Computed values

r²SCAN run on PbGaTeO6 in P-31c finished: ρλ product along the least favorable axis = 33.6 ×10⁻¹⁶ Ω m²